| crystal | space group | system | theory | remark | result |
|---|---|---|---|---|---|
| amorphous In-Ga-Zn oxide (In:Ga:Zn = 1:3:6) | - | H atom (neighbours Ga at 1.59 Å (which has 3 O), Ga at 2.09 Å (3 O); nearest O at 2.56 and 2.56 Å) at an O vacancy holding one H (charge 0; as H on metal; the missing O was bonded to 2 Ga and 2 Zn; nearest metals Ga at 1.8 Å, Ga at 2.1 Å, Zn at 2.5 Å, Zn at 2.9 Å and Zn at 2.9 Å) | DFT-r2SCAN | not checked against measurements; a learned potential made the glass; this form is never the stable one in HSE06 | isotropic ¹H hyperfine coupling 26.6 MHz; principal ¹H hyperfine value (smallest in size) 21.5 MHz; principal ¹H hyperfine value (middle in size) 22.3 MHz; principal ¹H hyperfine value (largest in size) 36.0 MHz |
| one Cl atom replacing one O atom in amorphous In-Ga oxide (In:Ga atomic ratio 1:5) | - | O site originally coordinated by three Ga atoms at 1.87, 1.91 and 1.92 Å | HSE06 (relaxed in HSE06) | a learned potential made the glass; not checked against measurements; one site in one model; includes a lasting rearrangement of the glass | Fermi level, counted upwards from the conduction band minimum, at which the ion takes two electrons and parts into a neutral O vacancy and a distant ion (charge +1) 0.26 eV |
| 3-atom Zn nanocluster on the (0001) face of 4H-SiC, with one hydrogen atom bound to each outermost silicon atom | - | unreacted adsorbed state | r2SCAN+rVV10 | this method missed its lab check; the heaped form may be barely stable, or a saddle | energy of the heaped or upright form less the flat-lying form 0.22 eV |
| one Cl atom replacing one O atom in amorphous Ga-Zn oxide (Ga:Zn atomic ratio 1:1) | - | O site, original bond lengths 1.79 Å (Ga), 1.90 Å (Zn), 1.95 Å (Zn) | DFT-r2SCAN | a learned potential made the glass; not checked against measurements; one site in one model | Fermi level, counted upwards from the conduction band minimum, at which the ion takes two electrons and parts into a neutral O vacancy and a distant ion (charge +1) -0.10 eV |
| clean Mo(110) | - | surface Mo atom (bonded to 10 Mo, and to 2 C of the adsorbate; 0.1 Å above the adsorbate-free surface's top heavy atom; one of 3 alike) beside intact adsorbed NiCp2, coverage 0.89 × 10¹⁴ cm⁻² | r2SCAN on r2SCAN+rVV10 geometries | partly dissociated, with a bond stretched by over 18%; at best metastable, as a reacted form is lower | Bader charge of Mo (ground state) 0.30 e; Bader charge of Mo (with the core hole, counting its charge) -0.17 e; range of the initial-state Mo 3d5/2 shifts over the like atoms (highest less lowest) 0.08 eV |
| MgZnO2 (Pmc21) with Si on 12.5% of the Mg sites (2.6×10²¹ cm⁻³) | - | ordered alloy, periodic array of neutral dopants, at the undoped r2SCAN lattice, no spin-orbit coupling | HSE06 on r2SCAN geometries | this method missed its lab check | rise of the absorption edge (undoped host with as many electrons in rigid bands) 2.271 eV; optical effective mass (undoped host with as many electrons in rigid bands) 0.707 m_e; unscreened plasma energy (undoped host with as many electrons in rigid bands) 3.21 eV |
| isolated ZnO(10-10) slab of 6 cation planes built from the P6_3mc wurtzite phase | - | (2×1) slab cell, clean, 1 In-for-Zn and 1 N-for-O substitutions per 34 Å² surface unit cell, dopants in the surface cation plane | r2SCAN+rVV10 | not checked against measurements | solution energy (taking up bixbyite In2O3 and NH3 and giving off wurtzite ZnO and H2O) 1.684 eV per In; change on doping in the vacuum-level step (face near the dopants minus far face) -0.07 eV |
| wurtzite AlN | P63mc | Li on Al's site next to Si on Al's site, charge -1 | DFT-r2SCAN | such values missed their lab check | initial-state N 1s binding-energy shift from the perfect crystal (one atom 1.1 Å from the defect's centre) -0.75 eV; initial-state N 1s binding-energy shift from the perfect crystal (one atom 2.4 Å from the defect's centre, the lower in value of 2 sorts there) 0.28 eV; initial-state N 1s binding-energy shift from the perfect crystal (one atom 2.4 Å from the defect's centre, the higher in value of 2 sorts there) 0.34 eV; initial-state N 1s binding-energy shift from the perfect crystal (one atom 2.5 Å from the defect's centre) -1.67 eV; initial-state N 1s binding-energy shift from the perfect crystal (one atom 2.6 Å from the defect's centre) -1.54 eV; initial-state N 1s binding-energy shift from the perfect crystal (one atom 3.2 Å from the defect's centre) 0.33 eV |
| non-crystalline In-Zn oxide of metal composition In:Zn = 5:1 | - | O atom (bonded to 3 In and 1 Zn; 3.08 Å from the defect) at an O vacancy holding two H (charge 0; as two H on metals; the missing O was bonded to 3 In; nearest metals In at 1.8 Å, In at 2.2 Å, In at 2.3 Å, In at 3.1 Å and In at 3.3 Å) | DFT-r2SCAN | such values missed their lab check; a learned potential made the glass; includes a lasting rearrangement of the glass | quadrupole coupling C_Q of ¹⁷O 1.43 MHz; field-gradient asymmetry η 0.84 |
| S-covered Au(100) at a coverage of 5.9 S atoms/nm², starting from the clean surface | - | reaction 1/2 S2(g) → S(surface), 1.34 nm² surface cell | r2SCAN+rVV10 | this method missed its lab check; a rebuilt layer, which a real surface needn't reach | mean reaction energy (from zero up to this coverage) -1.27 eV; mean reaction energy (from 3.0 per nm² up to this coverage) -1.01 eV |
| quartz-type germanium oxide | - | B replacing Ge, spin state with total moment 1 μB for defect charge 0 and 0 μB for defect charge -1 | DFT-HSE06 | - | transition level above valence band (0/-1) 2.04 eV; transition level below conduction band (0/-1) 3.55 eV |
| magnesium aluminium oxide spinel | - | P in an interstitial position | DFT-HSE06 | a lower state may be missing; the guest may have taken a host atom's site; an unsure finite-size correction; the host's gap may be too narrow; this method missed its lab check | transition level above valence band (+5/+3) 2.79 eV; transition level below conduction band (+5/+3) 4.39 eV |